We ran LDA on Ga2Al5P4Bi3 (R3m, No. 160) (remark: doubtful: it includes the strain energy of another functional's geometry) and found that its formation energy per atom is -0.21 eV per atom.
We ran r2SCAN on B3Sb2P (Cmc21, No. 36) and found that its ε(0) is 11.0.
When Si2Sb2TeSe5 (P1) (at 3 GPa) is calculated with M06-SX, the computed energy gap is 1.03 eV.
We ran PBEsol on Hf3MoRu2 (P4/mmm, No. 123) and found that its formation energy per atom is -0.50 eV per atom.
When germanium carbide (GeC) (P-6m2, No. 187) is calculated with r2SCAN, the frequency of the lowest Γ-point optical mode (negative values denote imaginary frequencies) is 100.8 cm-1.
When ordered K0.5Na0.5AuS (Amm2, No. 38) is calculated with PBEsol, the formation energy per atom is -0.66 eV per atom.
We ran BEEF-vdW on MgLa4Al (P4/mmm, No. 123) and found that its mean atomic volume is 32.0 A^3/atom.
We ran PBEsol on V3W5 (Im-3m, No. 229) and found that its VRH Poisson's ratio is 0.319, its longitudinal sound velocity v_l (polycrystalline) is 5.347 km/s, its polycrystalline transverse sound velocity is 2.758 km/s and its Debye temperature from elastic wave velocities is 376.2 K.
When ilmenite-type LiNbO3 (R-3) (-0.5% biaxial strain in the (0001) plane) is calculated with r2SCAN, the ε(0) is 20.9. Experiment gives unstrained LiNbO3 (R3c) a static permittivity of 28 (single crystal, 298 K, component along modulating field).
We ran r2SCAN on AuInGa2 (P4/mmm, No. 123) (remark: without LO-TO splitting) and found that its highest optical phonon frequency at Γ is 134 cm-1.
When Cs2CaI4 (I4/mmm, No. 139) (biaxially strained by +1.6% in the (001) plane, cell otherwise fixed) is calculated with r2SCAN, the E_strain is 2.430 meV/atom and the average in-plane normal stress (+ tensile, − compressive) is 0.449 GPa.
We ran PBEsol on CdSiS3 (R-3, No. 148) and found that its frequency of the highest optical mode at Γ in the computed cell is 451.3 cm-1.
We ran r2SCAN on Zn3Sn2SiP6 (C2) and found that its average distance from the Sn site to its 4 nearest neighbors is 2.523 angstrom.
We ran PBEsol on ordered ZnS0.25Se0.25Te0.5 (Cm, No. 8) (ε_[010] = +3%, uniaxial) and found that its computed energy gap is 0.30 eV.
We ran PET-MAD-S 1.6 (machine-learned potential) on Tl3BiSe4 (I4/mmm) and found that its formation energy per atom is -0.40 eV per atom.
When FrK2I2Br (Cm, No. 8) (cell parameters taken from FrRb2I2Br) is calculated with r²SCAN0, the computed minimum direct band gap is 5.454 eV.